Calculated properties

trigonal Se8TaTi3 (space group P-3m1) | HSE06 | density of states within about 0.4 eV of the Fermi level 0.257 states/eV per atom
trigonal Al2Co2Pb (space group P-3m1) | PET-OMat-S (machine-learned potential) | volume 15.8 Å³/atom
Pb6SSeTe4 (space group Cm) | WC | electron effective mass 0.14 m_e
tetragonal Mn5WZr4 (space group P4/mmm), in the Ti4WMn5 lattice | PET-OMat-S (machine-learned potential) | elastic constant C44 67.22 GPa | Poisson's ratio (Hill average) 0.362 | longitudinal speed of sound in a polycrystal 6.495 km/s | transverse speed of sound in a polycrystal 3.025 km/s | elastic Debye temperature 427.9 K
trigonal Li7Ni2 (space group P-31m) | HSE06 | lowest optical phonon at the zone centre (negative if imaginary) -28.56 cm⁻¹
BaPb6 (space group Cmcm) | LDA | density of states within about 0.4 eV of the Fermi level 0.472 states/eV per atom
hexagonal CuGa2Ti6 (space group P-62m) | MACE-MPA-0 (machine-learned potential) | volume 16.2 Å³/atom
cubic BaHgSiSr (space group F-43m) | PET-OMAD-S (machine-learned potential) | volume 30.4 Å³/atom